Simulation summary

| Compound | Space group | Theory | Result |
|---|---|---|---|
| LaN2 | C2/c | r2SCAN meta-GGA | ρ_calc 6.31 g/cc; energy relative to the most stable decomposition products -29 meV atom⁻¹; atomization energy per atom 5.55 eV atom⁻¹; D(EF) 0.50 per eV per atom |
| LaB2N3 | Cmc21 | r2SCAN meta-GGA | ρ_calc 4.95 g/cc; atomization energy per atom 6.59 eV atom⁻¹ |